Computed values

Formula  Symmetry  System  Theory  Remark  Result
ZrTi2Ga4  I4/mmm, #139  (101) slab, terminated by 2 Ga, with Ti beneath  r2SCAN meta-GGA  -  tensile surface stress τ averaged over in-plane directions 1.6 N/m
La6CN2  C2/m  -  r2SCAN+rVV10  -  theoretical single-layer band gap 0.00 eV
YSn2  Cmcm, #63  (001) slab, terminated by half a layer of YSn2, with YSn2 beneath  r2SCAN meta-GGA  -  E_vac − E_F 4.12 eV
BaSi(PO4)2  C2/m, #12  (001) slab, terminated by half a layer of Ba, with O beneath, from the bulk band edges  r2SCAN meta-GGA  -  ionization potential (IP) 3.90 eV
ScHfN2  P4/mmm  (110) surface, ending in ScHfN2 over ScHfN2  r2SCAN meta-GGA  -  surface energy σ 1.56 J/m^2
BaBi2O4  C2/m, #12  point defect O_i, at the defect's most favorable μ limit  r2SCAN+rVV10 with HSE06 band edges  further charges may be stable  defect formation enthalpy with the Fermi energy at midgap 1.25 eV
zinc-blende boron nitride  -  vacancy-mediated aluminum diffusion on the boron sublattice, charge state -3  RPA+ on HSE06's orbitals  this method missed its lab check  activation energy for 3D migration 3.39 eV
magnesium oxide (MgO)  -  vacancy-mediated lithium diffusion on the magnesium sublattice, charge state -3  r2SCAN meta-GGA  The guest and the vacancy have formal charges of one sign, so they may repel, and be kept together only by the definition  migration barrier for 3D diffusion 1.45 eV; energy of the highest-lying transition state in which the impurity atom moves 0.94 eV